{"formula": "Sr5Ag2O8", "sg": "I4/mmm", "xc": "r²SCAN", "modulus of elasticity in shear [GPa]": 39.9, "E-modulus [GPa]": 106, "Poisson's coefficient ν": 0.32, "crystallographic density D_x [g cm⁻³]": 5.78, "hydrostatic bulk modulus [GPa]": 98.5, "universal anisotropy": 2.9}
{"formula": "Ca2HgOsO6", "sg": "R3", "case": "189Os Mössbauer spectrum", "xc": "r²SCAN", "Os isomer shift relative to a ¹⁸⁹Ir source [mm/s]": -1.09}
{"formula": "RbNaCd2Sb2", "sg": "P-3m1", "xc": "r2SCAN+rVV10", "average atomic basin volume of rubidium from Bader analysis [Å^3]": 30.5, "average atomic basin volume of sodium from Bader analysis [Å^3]": 9.3, "average atomic basin volume of cadmium from Bader analysis [Å^3]": 26.4, "average atomic basin volume of antimony from Bader analysis [Å^3]": 45.0}
{"formula": "Y2Ir5GeB2", "sg": "P4/mbm", "xc": "r²SCAN", "Y 4d electron count per atom (filled states)": 2.2, "occupied Y 4d band center relative to the Fermi level [eV]": -3.79, "Ir 5d electron count per atom (filled states)": 7.9, "occupied Ir 5d band center relative to the Fermi level [eV]": -3.45, "Ge 4s electron count per atom (filled states)": 1.4, "occupied Ge 4s band center relative to the Fermi level [eV]": -9.87}
{"formula": "MoO9Sr3Ti2", "sg": "C2/m, monoclinic", "xc": "r2SCAN+U", "Ti-site V_zz [×10²¹ V/m²]": -1.09, "Ti-site field-gradient asymmetry parameter": 0.03, "absolute value of eQV_zz/h at the titanium nucleus [MHz]": 6.48, "Ti NQR frequency ν_NQR (highest line) [MHz]": 1.39, "Mo-site V_zz [×10²¹ V/m²]": -9.72, "Mo-site field-gradient asymmetry parameter": 0.03}
{"formula": "Ni4Sb4Sr3", "sg": "I-43m, cubic", "case": "121Sb Mössbauer effect", "xc": "r²SCAN", "antimony isomer shift referenced to InSb [mm/s]": 1.49, "Sb quadrupole coupling constant [mm/s]": -0.03}
{"formula": "CrMg14O16Zn", "sg": "Pmmm, orthorhombic", "xc": "r2SCAN+U", "electron effective mass m* [m₀]": 1.40}
{"formula": "BaNpO5Rb2", "sg": "Immm, orthorhombic", "xc": "r2SCAN shifted to the HSE06 gap", "direct absorption onset at α = 1 μm⁻¹ [eV]": 4.93, "computed blueshift of the absorption onset from the bandgap [eV]": 0.90, "direct absorption onset at α = 10 μm⁻¹ [eV]": 5.05, "α_direct at λ = 589 nm [per μm]": 0.00, "limiting efficiency of a 0.5-micrometre-thick solar cell based on the direct absorption spectrum [%]": 0.0}
{"formula": "Au2NiTa", "sg": "P4mm, tetragonal", "xc": "r²SCAN", "unscreened free-carrier plasma energy ħω_p [eV]": 5.51, "minimum principal-axis bare plasma energy ħω_p,min [eV]": 4.80, "lowest plasmon energy [eV]": 12.03, "plasmonic FOM (−Re ε/Im ε) at 633 nm": 0.65, "opaque-surface solar absorptance α_sol [%]": 35, "visible light transmittance of a 10 nm film [%]": 30}
{"formula": "F5Fr2NbO", "sg": "I4mm, tetragonal", "xc": "r²SCAN", "in-plane (ab) hole effective mass [m₀]": 24}
{"formula": "InPdSn2", "sg": "P2_1/m, monoclinic", "xc": "r²SCAN", "N(E_F) with SOC [per eV per atom]": 0.41}
{"formula": "Fr2VTeSe2", "sg": "C2/m", "xc": "r2SCAN+rVV10", "maximum local spin magnetic moment μ_spin within a sphere [μB]": 0.50}
{"formula": "Cl4H2HoNd", "sg": "P-6m2, hexagonal", "xc": "r2SCAN+rVV10", "splitting of the top two valence bands [eV]": 0.38}
{"formula": "S6TiTl2Y2", "sg": "C2/m, monoclinic", "xc": "r2SCAN+rVV10", "average volume per atom [Å3/atom]": 25.6}
{"formula": "Na2O6Pt2Zn", "sg": "C2/m, monoclinic", "xc": "r²SCAN", "electron effective mass along the b axis [m₀]": 1.3, "electron effective mass m_e* at 15° to [10−1] [m₀]": 1.6, "electron effective mass m_e* at 12° to [101] [m₀]": 3.1}
{"formula": "CoGa5Sc3", "sg": "Amm2, orthorhombic", "xc": "r²SCAN", "average volume per atom [Å3/atom]": 16.9}